First-principles data

| Crystal | Space group | Method | Result |
|---|---|---|---|
| Ga2 Y3 Zn3 | Cmcm, orthorhombic | DFT (r2SCAN) | Y 4d PDOS at EF (states/eV/Y atom) 0.73; Zn 3d PDOS at EF (states/eV/Zn atom) 0.013; Ga 4s PDOS at EF (states/eV/Ga atom) 0.015; Ga 4p PDOS at EF (states/eV/Ga atom) 0.27 |
| Mg4 Pd1 Pt5 | Pmmm, orthorhombic | DFT (r2SCAN) | average interband ε₂ between 800 and 2500 nm 37 |
| Ga2 La1 Sc2 | I4/mmm, tetragonal | DFT (r2SCAN) | d(log moment)/d(log volume) 0.26; bulk modulus B 65.6 GPa |
| Ag1 Al1 S1 Te1 | Cc, monoclinic | r²SCAN+rVV10 | principal component of the electric field gradient at the silver site 4.66 ×10²¹ V/m²; silver electric field gradient (EFG) asymmetry parameter 0.42; principal component of the electric field gradient at the aluminum site -0.57 ×10²¹ V/m²; aluminum electric field gradient (EFG) asymmetry parameter 0.53; absolute value of eQV_zz/h at the aluminum nucleus 2.02 MHz; position of the highest-frequency peak in the aluminum NQR spectrum 0.577 MHz |
| Cs2RbPuO5 | Immm | r²SCAN+U | avg. Bader charge (Cs) 0.85 e; avg. Bader charge (Rb) 0.88 e; avg. Bader charge (Pu) 2.72 e; avg. Bader charge (O) -1.06 e |
| Cs1 Rb1 Se3 Si1 | C2/m, monoclinic | r²SCAN+rVV10 | conduction-band density-of-states effective mass 1.3 m_0; effective density of states in the conduction band at 300 K 3.6e+19 per cm³; CB1–CB2 separation 0.64 eV; mh* 2.1 m_0; density-of-states mass md* for holes 1.9 m_0; effective density of states at the valence band edge at 300 K 6.8e+19 per cm³ |
| Ca1 F10 Te2 | C2/c, monoclinic | r²SCAN+rVV10 | number of 5s electrons per tellurium atom in filled states 1.6; tellurium 5s band centre (filled states only, valence band top at zero) -7.29 eV; number of 5p electrons per tellurium atom in filled states 1.5; tellurium 5p band centre (filled states only, valence band top at zero) -4.35 eV; number of 2p electrons per fluorine atom in filled states 5.6; fluorine 2p band centre (filled states only, valence band top at zero) -2.86 eV |
| Cu4 Sc1 Ti1 | P4/mmm, tetragonal | DFT (r2SCAN) | absolute value of eQV_zz/h at the titanium nucleus 10.2 MHz; position of the highest-frequency peak in the titanium NQR spectrum 2.19 MHz |
| Cl8 K2 Mn3 | C2/m, monoclinic | hybrid DFT (HSE06) | calculated Eg 5.1 eV |
| K3Na3CdCl8 | R-3m | r²SCAN+rVV10 | conduction-band effective mass parallel to the ab plane 0.52 m_0; electron effective mass me* along the c direction 0.57 m_0 |
| C6H12CaO12S2 | P-1, triclinic | r²SCAN+rVV10 | number of 3p electrons per sulfur atom in filled states 1.5; sulfur 3p band centre (filled states only, valence band top at zero) -7.17 eV |
| Am2 O4 Ti1 | I4/mmm, tetragonal | r²SCAN+U | maximum ρλ over the transport axes 183 ×10⁻¹⁶ Ω m²; transport spin polarization Pt 70 % |